formula, symmetry, case, theory, result
Li2ZnCdIn2Se6, P1, -, HSE06, theoretical energy gap 2.2 eV
Mg4ZnGa, I422, -, PBEsol, frequency of the lowest Γ-point optical mode (negative values denote imaginary frequencies) 111.7 cm⁻¹
Hf5Ta3V4, I4mm, -, rVV10, mean density of states in a window of roughly ±0.4 eV centred on EF 1.331 states/eV per atom
Ba4N2HBr, R-3m, "+1.5% biaxial strain in the (0001) plane, other dimensions held", LDA, theoretical energy gap 1.1 eV